DFT results

Within PBEsol, indium tin telluride (In4SnTe5) in I4/mmm is found to have a computed bandgap energy of 0.00 eV.
Within r2SCAN+rVV10, Zr2ScIr6Co3 intermetallic in C2/m (remark: doubtful: the cell and its end members may not have kept one structure) is found to have a mixing energy relative to ZrIr2Co and ScIr2Co in the P4/mmm structure of -18.47 meV/atom.
Within r2SCAN+SOC, a neutral missing zinc atom in YSc2Zn intermetallic in P4mm (32-atom supercell, elemental reference states) (remark: doubtful: it includes the strain energy of another functional's geometry) is found to have an energy of formation of 1.55 eV.
CuAl6 in R-3 was studied in PBEsol, where its atomic volume equals 15.4 Å³ per atom.
zirconium titanium selenide (ZrTiSe6) in P-1 was studied in HSE06+D3, where its atomic volume equals 22.9 Å³ per atom.
Within HSE06, ZrNiAuAl intermetallic in P-6m2 is found to have a DOS within ~0.4 eV of EF of 0.336 states/eV per atom.
RhPt2Zn intermetallic in R-3m was studied in PBEsol, where its net spin moment equals 0.12 μ_B/atom.
A neutral Zn-on-In antisite in ZrRhZnIn in F-43m (32-atom cell) was studied in LDA, where its DOS within ~0.4 eV of EF equals 0.459 states/eV per atom.
lithium gallium manganese oxide (LiGaMn2O6) in R3 was studied in r2SCAN+rVV10, where its maximum local spin moment equals 2.668 μB.
Hf substituting for Sc in Y3ScO6 in Cmc21 (1 in 4) was studied in PBEsol, where its substitution energy E_sub equals 1.79 eV.
Gallium-site mercury in barium rhodium gallium arsenide (BaRh2GaAs) in I4mm (1 of 5 replaced) was studied in PET-MAD-S 1.6 (machine-learned potential), where its substitution energy E_sub equals 1.30 eV.
Within HSE06+D3, a neutral missing sulfur atom (site 4 of 5) in Sn3ZrS5Se3 in P3m1 (36-atom host supercell) is found to have a mean outward displacement of first-shell atoms from the defect site of 0.073 Å and a largest displacement magnitude among host-lattice atoms of 0.620 Å.